{"formula": "monoclinic (P21/c) Hf0.5Zr0.5O2 with La on 6.25% of the cation sites, Sc on 6.25% of the cation sites and compensating vacancies on 3.12% of the O sites", "case": "stress-free, one quasi-random Hf14Zr14La2Sc2O62 cell", "xc": "r2SCAN meta-GGA", "remark": "not checked against measurements", "mean optical permittivity": 4.63}
{"formula": "Mo", "sg": "Im-3m", "case": "P on Mo's site at the top of the slip by 1/2[11-1] on (112)", "xc": "r2SCAN meta-GGA", "Bader charge of P (on the site nearest the fault plane) [e]": -1.09, "distance from P to its nearest atom (on the site nearest the fault plane) [Å]": 2.533, "Bader charge of P (far from the fault) [e]": -1.04, "distance from P to its nearest atom (far from the fault) [Å]": 2.71, "relaxation volume (far from the fault) [Å³]": -4.3}
{"formula": "carbon dangling bond back-bonded to three silicon atoms near the interface of SiO2 on the polar basal faces of 4H-SiC (model #3)", "case": "0.9 Å into the 4H-SiC from interface 2, the C face, (000-1), of 4H-SiC against SiO2, Fermi level at the VBM of 4H-SiC, against H2 molecules", "xc": "r2SCAN meta-GGA", "remark": "one site in one model; not checked against measurements", "formation energy from the H-passivated site (charge 0) [eV]": 2.07, "formation energy from the H-passivated site (charge -1) [eV]": 3.39}
{"formula": "HfO2 (polar orthorhombic, No. 29) doped with Y and Ta on 3.12% and 3.12% of the cation sites respectively", "case": "stress-free, one quasi-random Hf30YTaO64 cell, uniform polarization reversal with the polar and spacer layers swapping roles", "xc": "r2SCAN+rVV10", "remark": "not checked against measurements; another path to the same state is lower", "switching barrier [meV per formula unit]": 85.9}
{"formula": "PdSi", "sg": "Pnma", "case": "0.2 at.% excess Si", "xc": "RPBE + dilute-defect thermodynamics", "remark": "the same calculation in r2SCAN missed its lab check on diffusion in compounds; a lower path may exist", "effective activation energy at 300 °C of diffusion by the Si antisite-vacancy pair, formation plus migration (along b) [eV]": 1.10, "effective activation energy at 300 °C of diffusion by the divacancy, formation plus migration (along b) [eV]": 2.11}
{"formula": "an isolated pair of neutral Cl and Rb atoms", "case": "lowest electronic state found", "xc": "scalar-relativistic r2SCAN", "highest occupied orbital energy (0.5 Å apart) [eV]": -4.69, "highest occupied orbital energy (0.6 Å apart) [eV]": -3.94, "highest occupied orbital energy (0.7 Å apart) [eV]": -4.29, "highest occupied orbital energy (0.8 Å apart) [eV]": -4.07, "highest occupied orbital energy (0.9 Å apart) [eV]": -2.69, "highest occupied orbital energy (1 Å apart) [eV]": -1.82}
{"formula": "4H-CSi", "case": "vacancy-mediated B diffusion on the Si sublattice, path: the lowest for long-range travel within one plane, charge 0", "xc": "HSE06 hybrid DFT", "remark": "a rival form or path lies close; not checked against measurements", "migration volume (positive if pressure raises the barrier) [Å³]": 14.4}
{"formula": "Si–O bond cleavage in Si(OSiH3)2(OH)-OSiH3 (a cluster model of SiO2) by HCl in aqueous solution", "case": "3 further explicit waters, etchant at 1 mol/L, its parts already together, direct path with no adduct", "xc": "ωB97M-V/SMD//B3LYP-D4", "remark": "this method missed its lab check", "Gibbs energy barrier at 25 °C (largest rise from the reactants or any minimum reached first) [kJ/mol]": 87.1, "log10 of the Eyring rate per bond in s⁻¹ (25 °C, 1 mol/L of preassociated etchant)": -2.5}
{"formula": "2H-WSe2 (P63/mmc) with 6.25% of the Se atoms replaced by P (2.0×10²¹ cm⁻³)", "case": "bulk layered crystal, periodic array of neutral dopants, at the undoped r2SCAN+rVV10 lattice, no spin-orbit coupling", "xc": "LAK on r2SCAN+rVV10 geometries", "remark": "the same calculation in HSE06 missed its lab check; the sampled k-points may miss some valleys", "optical effective mass (undoped host with as many holes in jellium) [m_e]": 0.886, "unscreened plasma energy (undoped host with as many holes in jellium) [eV]": 1.77}
{"formula": "the Σ51 (117)[1-10] symmetric tilt grain boundary in fluorite NiSi2", "xc": "LAK + Landauer transport", "remark": "the same calculation in r2SCAN missed its lab check on pure metals' clean boundaries; a lower structure may exist; may depend on the cell's size", "specific resistance [fΩ m²]": 5.98, "mean electron reflection probability [%]": 75.0, "Landauer conductance per area [×10¹⁵ S/m²]": 0.1253}
{"formula": "the gas-phase silylation TaF5 + SiH4 → Ta(SiH3)F4 + HF", "xc": "transition-state theory with Eckart tunneling on r2SCAN-D4//ωB97X-D3(BJ)", "remark": "not checked against measurements", "log10 of the rate constant in cm³ molecule⁻¹ s⁻¹ (100 °C, high-pressure limit)": -37.5, "log10 of the rate constant in cm³ molecule⁻¹ s⁻¹ (200 °C, high-pressure limit)": -32.1, "log10 of the rate constant in cm³ molecule⁻¹ s⁻¹ (300 °C, high-pressure limit)": -28.5, "log10 of the rate constant in cm³ molecule⁻¹ s⁻¹ (400 °C, high-pressure limit)": -26.0}
{"formula": "amorphous InGaZnO4 with a low mass density of 4.75 g cm⁻³", "case": "In atom (with a share of the trapped electrons; neighbours O at 2.17, 2.20 and 2.20 Å; nearest metal Zn at 2.54 Å; 2.87 Å from the defect) at an O vacancy (charge 0; the missing O was bonded to 2 In, 1 Ga and 1 Zn; nearest metals Ga at 2.0 Å, Zn at 2.5 Å, In at 2.6 Å, In at 2.9 Å and Zn at 3.3 Å)", "xc": "HSE06 ΔSCF on r2SCAN geometries", "remark": "not checked against measurements; a learned potential made the glass", "core-level In 3d binding-energy shift (relative to its element's mean in the defect-free film) [eV]": -0.36}